Computed values

According to DFT (r2SCAN), intermetallic ScIrGa3 (space group Pm-3m, cubic) has a nearest neighbours (Ir–Ga) of 2.60 Å, a nearest neighbours (Ga–Ga) of 2.72 Å and a nearest neighbours (Sc–Ga) of 2.83 Å.

According to DFT (r2SCAN), SrRhPdSb2 (space group P4/nmm) has a nearest neighbours (Rh–Sb) of 2.62 Å, a nearest neighbours (Pd–Sb) of 2.71 Å and a nearest neighbours (Sr–Pd) of 3.47 Å.